DFT results

## low-density amorphous InGaZnO4 (5.24 g/cm³), O atom (bonded to 2 Ga and 1 Zn at 1.82 to 2.07 Å), defect-free, quenched sample 4
r2SCAN with semicore states results
remark: such values missed their lab check; a learned potential made the glass
¹⁷O quadrupole coupling constant (C_Q): 3.55 MHz